formula & system & theory & result \\
\hline
reactant-side complex (gas-phase protolysis, MoOCl4 + CH3SH → MoO(CH3S)Cl3 + HCl) & total electron spin 0 & ωB97X-D3(BJ) & Mo–Cl separation for the bond that undergoes scission in the reaction 2.29 angstrom; MBO(Mo–Cl) for the bond broken during the reaction 1.05; H–S separation for the bond that undergoes scission in the reaction 1.34 angstrom; MBO(H–S) for the bond broken during the reaction 0.95; r_Mo–S (bond formed during the reaction) 2.83 angstrom; MBO of the Mo–S bond that forms in the reaction 0.43 \\
reactant complex of the gas-phase ligand exchange Mo((CH3)3CN)2Cl2 + AlH3 → MoH((CH3)3CN)2Cl + AlH2Cl & total electron spin 0 & ωB97X-D3(BJ) & Mo–Cl separation for the bond that undergoes scission in the reaction 2.29 angstrom; MBO(Mo–Cl) for the bond broken during the reaction 1.03; Al–H separation for the bond that undergoes scission in the reaction 1.67 angstrom; MBO(Al–H) for the bond broken during the reaction 0.56; r_Mo–H (bond formed during the reaction) 2.04 angstrom; MBO of the Mo–H bond that forms in the reaction 0.34 \\